Simulation summary

## Zn4BeS5 (space group I-4m2)
ensemble Monte Carlo (on r2SCAN's valleys corrected by HSE06) results
(v_peak − vd(2E_peak))/v_peak for electrons: 17 %
maximum electron drift velocity: 1.72 10⁷ cm/s
field required for 90% of maximum electron velocity: 68 kV/cm
MC-simulated electron mobility μn along the applied field: 470 cm²/Vs
average electron energy at 100 kV/cm: 0.222 eV
average electron transit velocity for the first 50 nm traveled in a 100 kV/cm field: 1.752 10⁷ cm/s

## zinc-blende GaAs (space group F-43m)
ensemble Monte Carlo (on r2SCAN's valleys corrected by HSE06) results
(v_peak − vd(2E_peak))/v_peak for electrons: 28 %
maximum electron drift velocity: 1.94 10⁷ cm/s
field required for 90% of maximum electron velocity: 2.5 kV/cm
MC-simulated electron mobility μn along the applied field: 9700 cm²/Vs
electron peak-velocity field: 3.5 kV/cm
average electron energy at 100 kV/cm: 0.701 eV